carbon [Fd-3m], Be_C-S_C pair, charge -1, spin 1/2, about Cs symmetry, nucleus: C with 4 C at 1.51 to 1.56 Å, 2.96 Å from the atom with the most spin, mean of 2 alike by DD-PBE0 on HSE06 geometries → ¹³C Fermi contact term a 31.6 MHz, anisotropic ¹³C HFC A_aniso (A∥ = A_iso + 2A_aniso) 0.75 MHz, Voronoi atomic spin population ρ 0.008 electrons
4H-carborundum, B_C-Mg_Si pair, 4H polytype, charge 0, spin 1/2, on the hexagonal site of Si and the quasi-cubic site of C, about C1 symmetry, nucleus: C with 4 Si at 1.88 to 1.89 Å, 2.9 Å from the atom with the most spin by PBEsol on HSE06 geometries (remark: this charge is never the stable one) → ¹³C Fermi contact term a 7.12 MHz, anisotropic ¹³C HFC A_aniso (A∥ = A_iso + 2A_aniso) 5.48 MHz, Voronoi atomic spin population ρ 0.050 electrons